Within r²SCAN+D4, Ga3 Na1 [Fm3̄m, cubic] (remark: doubtful) is found to have a density of states within about 0.4 eV of the Fermi level of 0.227 states/eV per atom. A neutral interstitial H atom (Hᵢ) in C5 Hf6 [C2/m, monoclinic] (33-site supercell) was studied in r2SCAN, where its density of states within about 0.4 eV of the Fermi level equals 0.224 states/eV per atom. In1 Pb1 Pd6 [P4/mmm, tetragonal] was studied in PBEsol (remark: doubtful), where its density of states within about 0.4 eV of the Fermi level equals 0.522 states/eV per atom. Within PBEsol, Fe substituting for Al in Ti3W3Al2C4 [P-3m1] (25% Fe) is found to have a density of states within about 0.4 eV of the Fermi level of 0.410 states/eV per atom, a spin polarisation near the Fermi level of -3.39 %, a net spin moment of the cell of 1.559 μB and a largest spin moment on one atom of 1.851 μB. A neutral vacant Cd site (VCd) in Cd1 Pt1 Y1 [I4mm, tetragonal] (27-site supercell) was studied in PBEsol, where its density of states within about 0.4 eV of the Fermi level equals 0.399 states/eV per atom. B on the C site (BC) in C2 Nb4 P1 S1 [P6̄m2, hexagonal] (+2.4% biaxial strain in the (0001) plane, 1/8 doping) was studied in PBE, where its density of states within about 0.4 eV of the Fermi level equals 0.385 states/eV per atom. Within PW91, Pb on the Mg site (PbMg) in eta-MgZn₂ [P6₃/mmc, hexagonal] (1 out of 12) is found to have a density of states within about 0.4 eV of the Fermi level of 0.262 states/eV per atom. Within WC, Ge3 Si4 Sn1 [P3m1, trigonal] is found to have a density of states within about 0.4 eV of the Fermi level of 0.109 states/eV per atom. Within PBE, N on the C site (N(C)) (next to 3 Si and 1 V) in C6 Si3 Ta2 V1 [P3m1, trigonal] (doped with 16.7% nitrogen) is found to have a density of states within about 0.4 eV of the Fermi level of 0.413 states/eV per atom, a spin polarisation near the Fermi level of 15.95 %, a net spin moment of the cell of 0.514 μB and a largest spin moment on one atom of 0.419 μB. Within PBE, O on the N site (ON) (site 4 of 4) in Mo7 N8 W1 [P2/m, monoclinic] (doped with 12.5% oxygen) is found to have a density of states within about 0.4 eV of the Fermi level of 0.503 states/eV per atom. A neutral native W interstitial (Wᵢ) in C1 Ti1 W1 [P3m1, trigonal] (27-site supercell) was studied in PBE, where its density of states within about 0.4 eV of the Fermi level equals 0.387 states/eV per atom. A neutral vacant C site (VC) in C1 Hf1 N2 Ti2 [P3̄m1, trigonal] (24-site supercell) was studied in optB88-vdW, where its density of states within about 0.4 eV of the Fermi level equals 0.353 states/eV per atom. LuAg [Pm-3m] was studied in PBE, where its density of states within about 0.4 eV of the Fermi level equals 0.602 states/eV per atom. Within WC, Au1 W1 [Pm3̄m, cubic] is found to have a density of states within about 0.4 eV of the Fermi level of 1.186 states/eV per atom. Within RPBE, a neutral Mo antisite on the Ta site (MoTa) in Mo2 Nb1 Ta1 [I4/mmm, tetragonal] (biaxial ε∥ = -3% on (001), 32 atoms/cell) is found to have a density of states within about 0.4 eV of the Fermi level of 0.606 states/eV per atom. Within optB88-vdW, Sn substituting for Hf in HfZrTiN3 [P3m1] (1 in 4) is found to have a density of states within about 0.4 eV of the Fermi level of 0.359 states/eV per atom. Within PBEsol, Ta on the Ti site (TaTi) (site 2 of 3) in C2 Nb1 Ti3 [Imm2, orthorhombic] (doped with 8.33% tantalum) is found to have a density of states within about 0.4 eV of the Fermi level of 0.632 states/eV per atom. Within r2SCAN, a neutral vacant vanadium site (Va(V)) in C2 Ta1 V1 [R3̄m, rhombohedral] (28-site supercell) is found to have a density of states within about 0.4 eV of the Fermi level of 0.357 states/eV per atom. Within r2SCAN, Fe7 Zn1 [R3̄m, rhombohedral] (dopants on nearby sites) is found to have a density of states within about 0.4 eV of the Fermi level of 0.626 states/eV per atom, a spin polarisation near the Fermi level of -54.44 %, a net spin moment of the cell of 36.6 μB, a largest spin moment on one atom of 2.748 μB and an interaction energy of the pair (negative for attraction) of 0.048 eV. A neutral Pt vacancy in Pt [Fm-3m] (27-atom cell) was studied in vdW-DF2, where its density of states within about 0.4 eV of the Fermi level equals 1.469 states/eV per atom. Within PBE, HfNbTi2O8 [Cmm2] (remark: doubtful) is found to have a density of states within about 0.4 eV of the Fermi level of 0.331 states/eV per atom and a spin polarisation near the Fermi level of 49.06 %. Within PBEsol, Ga on the Si site (GaSi) (site 1 of 4) in C1 Ge2 Si2 [R3m, rhombohedral] (doped with 25% gallium) is found to have a density of states within about 0.4 eV of the Fermi level of 0.208 states/eV per atom. A neutral vacant Ti site (VTi) in Hf1 N2 Ti1 [P4/mmm, tetragonal] (32-site supercell) was studied in LDA, where its density of states within about 0.4 eV of the Fermi level equals 0.381 states/eV per atom. SrHg [Pm-3m] was studied in WC, where its density of states within about 0.4 eV of the Fermi level equals 0.689 states/eV per atom. Within r²SCAN+rVV10, B1 Cr1 Ti1 [P6̄2m, hexagonal] is found to have a density of states within about 0.4 eV of the Fermi level of 0.590 states/eV per atom, a spin polarisation near the Fermi level of -3.84 % and a largest spin moment on one atom of 1.742 μB. Ir1 Mo3 [P4₂/mmc, tetragonal] (-1.2% biaxial strain in the (001) plane) was studied in PBEsol, where its density of states within about 0.4 eV of the Fermi level equals 1.050 states/eV per atom. Within PBE+D3(BJ), Mo1 S4 V1 [P6̄m2, hexagonal] is found to have a density of states within about 0.4 eV of the Fermi level of 0.284 states/eV per atom, a spin polarisation near the Fermi level of -20.36 % and a largest spin moment on one atom of 0.693 μB. Within optB88-vdW, Ti on the Sn site (TiSn) (site 2 of 3) in Ge1 Sn1 [P3m1, trigonal] (1 out of 12) is found to have a density of states within about 0.4 eV of the Fermi level of 0.248 states/eV per atom. A neutral interstitial Li atom (Liᵢ) in orthorhombic palladium diselenide [Pbca, orthorhombic] (24-site supercell) was studied in rVV10, where its density of states within about 0.4 eV of the Fermi level equals 0.582 states/eV per atom. Within PBEsol, R8 Ge [R-3] is found to have a density of states within about 0.4 eV of the Fermi level of 0.144 states/eV per atom. carborundum [P2₁, monoclinic] was studied in optB86b-vdW, where its density of states within about 0.4 eV of the Fermi level equals 0.163 states/eV per atom. Al on the Ge site (AlGe) (site 1 of 2) in Au1 Ge2 Sb1 Te5 [P3m1, trigonal] (1 out of 8) was studied in optB88-vdW, where its density of states within about 0.4 eV of the Fermi level equals 0.492 states/eV per atom.